DFT results

formula & space group & method & remark & result \\
\hline
InGaSb$_{2}$(100) [zincblende (110)]/BiOF(001) junction & - & r²SCAN+rVV10 with HSE06 band edges & - & hole barrier from InGaSb$_{2}$ into BiOF 3.51 eV; electron barrier from BiOF into InGaSb$_{2}$ -0.578 eV \\
TaS$_{2}$(0001) contact to HfSe$_{2}$(0001) & - & r²SCAN+rVV10 with HSE06 band edges & this method failed a lab check: a barrier's change between two metals on one substrate & Schottky barrier height for electrons 0.976 eV; Schottky barrier height for holes 0.0227 eV \\
CaPtGa$_{4}$ & Cmcm & r²SCAN & - & bulk modulus B$_{0}$ 81 GPa \\
SrIn$_{2}$P$_{2}$(0001)/AgBr(111) junction & - & r²SCAN+rVV10 with HSE06 band edges & - & hole barrier from SrIn$_{2}$P$_{2}$ into AgBr 0.274 eV; electron barrier from AgBr into SrIn$_{2}$P$_{2}$ -0.668 eV \\
In0.375Ga0.625As/InP on InP(001) & - & HSE06+SOC & - & electron barrier from In$_{0.375}$Ga$_{0.625}$As into InP 0.299 eV; hole barrier from In$_{0.375}$Ga$_{0.625}$As into InP 0.484 eV; calculated bandgap of In$_{0.375}$Ga$_{0.625}$As 0.602 eV; calculated bandgap of InP 1.38 eV \\
monolayer α-In2Se3 (octahedral In down) on Ti(10-11) & - & r²SCAN+rVV10 with HSE06 band edges & the sheet didn't stay whole; this method failed a lab check: a barrier's change between two contacts, against spectra & Schottky barrier height for electrons 0.104 eV; Schottky barrier height for holes 1.43 eV \\
Al0.375Ga0.625As0.125Sb0.875/AlAs0.1875Sb0.8125 on Al0.125Ga0.875Sb(001) & - & HSE06+SOC & - & electron barrier from Al$_{0.375}$Ga$_{0.625}$As$_{0.125}$Sb$_{0.875}$ into AlAs$_{0.1875}$Sb$_{0.8125}$ 0.116 eV; hole barrier from Al$_{0.375}$Ga$_{0.625}$As$_{0.125}$Sb$_{0.875}$ into AlAs$_{0.1875}$Sb$_{0.8125}$ 0.336 eV; calculated bandgap of Al$_{0.375}$Ga$_{0.625}$As$_{0.125}$Sb$_{0.875}$ 0.979 eV; calculated bandgap of AlAs$_{0.1875}$Sb$_{0.8125}$ 1.43 eV \\
Au(111)/Mg$_{2}$Sn(111) junction & - & r²SCAN+rVV10 & - & smallest cross-interface atomic separation 2.56 angstrom; interfacial dipole shift 2.05 eV \\
CuZn gate on HfO$_{2}$ & - & r²SCAN with HSE06 band edges & a learned potential made the glass; doubtful & Schottky barrier height for holes 3.98 eV \\
R3m InSe(0001) on C2/c Y2SiO5(10-1) & - & r²SCAN+rVV10 & - & ideal work of separation (W$_{sep}$) 0.293 J m⁻²; smallest cross-interface atomic separation 3.01 angstrom; interfacial dipole shift -0.475 eV \\
GdPt$_{2}$Si$_{2}$ & P4/nmm & r²SCAN & the magnetic order is undecided & total magnetic moment per atom 0.0 μB per atom \\
ThN(110)/Sr$_{2}$NBr(10$\bar{1}$1) junction, fit 2 & - & r²SCAN+rVV10 & - & smallest cross-interface atomic separation 2.16 angstrom; interfacial dipole shift 1.44 eV \\